{"compound": "ordered Hf0.5Zr0.5O2", "space_group": "Pc, No. 7", "system": "N_i, net spin 1 μB at charge +4 and 0 μB at charge +3, in a metastable form at charge +3", "method": "r2SCAN", "remark": "one charge is never the lowest (negative U); one charge would lose its carrier to a band; the host also self-traps holes; from an extrapolated curve; such barriers missed their lab check, and real ones can be far lower", "classical hole capture barrier at charge +3 from the configuration coordinate diagram [eV]": 0.48, "Marcus barrier for hole capture in charge state +3 [eV]": 0.48}
{"compound": "cubic gallium monoarsenide", "system": "N_i, charge +1, Cs symmetry, local vibrational mode: the 3rd highest of 3", "method": "r2SCAN", "remark": "the structure may be metastable in r2SCAN; may lie within the host's longitudinal optical band", "harmonic vibrational wavenumber [cm-1]": 300, "harmonic vibrational frequency (64-site supercell, single k-point) [cm-1]": 300, "harmonic wavenumber after ¹⁴N → ¹⁵N isotopic substitution at the defect N atom [cm-1]": 298}
{"compound": "calcium and tin co-doped GaN, hexagonal BN-like polymorph with planarity enforced, 4.17% and 4.17% of cation sites respectively", "system": "stress-free, one quasi-random Ga44Ca2Sn2N48 cell", "method": "HSE06 on r2SCAN+rVV10 geometries", "remark": "this method missed its lab check", "theoretical bandgap (counting any defect levels) [eV]": 2.44}
{"compound": "single ruthenium adatom on Ta(110) whose surface layer is a quarter Ge", "method": "RPBE", "remark": "the same calculation in r2SCAN+rVV10 missed its lab check on metal adatoms; the clean slab's structure differs between functionals; the added element's arrangement is assumed", "Eb of the adatom relative to the free atom (negative = bound) [eV]": -6.190}
{"compound": "interstitial W solute atom in hydrogenated amorphous silicon carbonitride SiCN:H (21% H)", "system": "charge +2, Fermi level at mid-gap, mean over cells' lowest sites", "method": "r2SCAN", "remark": "not checked against measurements; the glass is a bond-switching model; the guest binds to a flaw of the glass in some cells; the glass settled further in some cells", "solution energy referenced to bulk W [eV]": 3.15, "formation energy with μ_W set to the energy of an isolated W atom [eV]": -4.77}
{"compound": "N on the Si site near the interface of Si4O5N2 on Si(001)", "system": "7.3 Å into the Si from interface 1", "method": "TASK", "remark": "one site in one model; shallow levels aren't counted", "charge state of lowest formation energy with EF at the silicon valence band edge [e]": 0.00, "charge state of lowest formation energy at the Si conduction band minimum [e]": -1}
{"compound": "amorphous InGaZnO4 with a surface OH density of 6.9 nm⁻²", "system": "C atom (bonded to 3 H and N; C-N 1.46 Å) of intact adsorbed ZrCp(NMe2)3, coverage 0.86 per nm²", "method": "HSE06 ΔSCF on r2SCAN+rVV10 geometries", "remark": "not checked against measurements; one small patch, and a learned potential made the glass; the surface is metastable, as it has a lower form; at best metastable, as a reacted form is lower", "C 1s core-level shift relative to C bonded to 3 H and N in gas-phase ZrCp(NMe2)3 [eV]": -1.19}
{"compound": "diamond cubic elemental silicon", "system": "C_i–Zn_Si pair, net spin 1 μB at charge -1 and 0 μB at charge -2, in a metastable form at charge -1", "method": "DD-r2SCAN", "remark": "the same atoms are lower as another defect", "ΔQ (-1/-2) [amu^½ Å]": 0.91, "maximum displacement of any atom between the q = -1 and q = -2 geometries [angstrom]": 0.10}
{"compound": "alpha-Al2O3", "space_group": "R-3c", "system": "Mg on Al's site next to Zn on Al's site, in its lowest form at each charge", "method": "DD-r2SCAN", "remark": "the supercell may bias an open shell's anisotropy; not checked against measurements", "rate of change of formation energy with (001) in-plane biaxial tensile strain at charge 0 [meV/%]": -275, "strain sensitivity of the defect formation energy under [100] uniaxial tensile stress, signed minimum over orientations (q = 0) [meV/%]": -120, "strain derivative of the defect formation energy for uniaxial stress along [100] (tensile strain positive), charge state 0, maximum over defect orientations [meV/%]": -54}
{"compound": "β-gallium sesquioxide", "system": "Bi_Ga, octahedral Ga site, neutral, 1e20 defects/cm³, 300 K, relaxation-time approximation", "method": "HSE06 (partly with r2SCAN force constants) + T-matrix and Boltzmann transport", "remark": "the same calculation in r2SCAN missed its lab check", "50% accumulation frequency of the lattice thermal conductivity [THz]": 2.3, "phonon mean free path Λ corresponding to a normalized cumulative thermal conductivity of 50% [nm]": 31}
{"compound": "ferroelectric orthorhombic hafnium(IV) oxide", "system": "Ta_Hf–C_O pair, charge 0, spin 1/2, on the O site with 3 Hf at a mean 2.10 Å, about C1 symmetry, nucleus: O with 3 Hf at 2.04 to 2.14 Å, 2.73 Å from the atom with the most spin", "method": "PBEsol on HSE06 geometries", "remark": "this charge is never the stable one; the electron may be partly the host's own", "¹⁷O Fermi contact term [MHz]": -13.8, "electron–nuclear dipolar coupling constant T for ¹⁷O (A∥ = A_iso + 2T) [MHz]": -6.67, "e²qQ/h for ¹⁷O [MHz]": 1.54, "local spin population from Voronoi analysis [electrons]": 0.045}
{"compound": "Si(OH)2F–OSi(OH)3 + H3O⁺(aq) (Si–O acid hydrolysis, SiO2 cluster model)", "system": "6 further explicit waters, etchant at 1 mol/L, associative path", "method": "ωB97M-V/SMD//B3LYP-D4", "remark": "this method missed its lab check; probably too high, as the hydronium must stay beside the bond", "free energy of the pre-reaction complex with respect to the isolated reactants at 25 °C [kJ mol⁻¹]": 12.2, "first transition-state free energy with respect to infinitely separated reactants (silicon–oxygen bond formation and hydrogen transfer, 25 °C) [kJ mol⁻¹]": 55.5, "free energy of intermediate 1 (adduct) at 25 °C with respect to the separated reactants [kJ mol⁻¹]": 50.3, "Gibbs free energy change from the isolated reactants to the second transition state (hydrogen transfer) at 25 °C [kJ mol⁻¹]": 55.0, "G(INT2, adduct) − G(separated reactants) at 25 °C [kJ mol⁻¹]": 53.8, "free energy at 25 °C of the third activated complex (cleavage of the Si-O bond) with the separated reactants taken as zero [kJ mol⁻¹]": 55.5}
{"compound": "H loss from cyclo[C(CF3)CHC(CF3)OSiHO]* to the surface, giving cyclo[C(CF3)CHC(CF3)OSiO]* + H*, on Cu(111)", "method": "rev-vdW-DF2", "remark": "this method missed its lab check", "energy barrier for the surface reaction from the adsorbed initial state [eV]": 0.52}
{"compound": "hydrolysis of the Ta–O bond in the Ta2O5 cluster model TaO(OH)2-OTaO(OH)2 by H2O in aqueous solution", "system": "1 further explicit water, in pure water, hydrolysis", "method": "ωB97M-V/SMD//B3LYP-D4", "remark": "this method missed its lab check; in ωB97M-V/SMD it lies below a neighboring minimum, so is no barrier from that side; includes the metal's uptake of water; the metal may hold too few waters; forms with a further bridge, which can be much lower, were left out", "free energy change from the separate reactants to the Ta-O bond-breaking transition state at 25 °C [kJ mol⁻¹]": 10.8}
{"compound": "disilicon dinitride oxide", "system": "O PKA, sinoite structure, axes c < b < a, bonded to 2 Si, 200-atom cell at 0 K, kicked along [-0.15 1 0.99], 64° from pointing at a bonded neighbour, on a line that passes 0.7 Å from the O atom 3.3 Å ahead", "method": "r2SCAN molecular dynamics", "remark": "this method missed its lab check in oxides; from the kinematics of one head-on collision with a free atom", "minimum hydrogen ion kinetic energy to reach the recoil threshold for any stable defect [eV]": 67.3, "minimum helium ion kinetic energy to reach the recoil threshold for any stable defect [eV]": 23.4, "minimum boron ion kinetic energy to reach the recoil threshold for any stable defect [eV]": 15.6, "minimum fluorine ion kinetic energy to reach the recoil threshold for any stable defect [eV]": 15.1, "minimum argon ion kinetic energy to reach the recoil threshold for any stable defect [eV]": 18.4, "minimum arsenic ion kinetic energy to reach the recoil threshold for any stable defect [eV]": 25.9}
{"compound": "carborundum", "space_group": "F-43m, No. 216", "system": "interstitial aluminum at the 90° Shockley partial with an silicon core, Burgers vector 1/6⟨112⟩, line along ⟨110⟩, glide plane (111), core structure: glide set, with the double-period reconstruction, one defect per 12.3 Å of line", "method": "HSE06 on r2SCAN geometries", "remark": "the same calculation in r2SCAN missed its lab check in Si", "defect–dislocation interaction energy at defect charge q = +3, with attraction counted as positive [eV]": 0.89}